First-principles data

Crystal; Space group; Theory; Remark; Lowest optical phonon at the zone centre (negative if imaginary) [cm⁻¹]
Ru2CoNi; R-3m; r2SCAN meta-GGA; doubtful; 96.69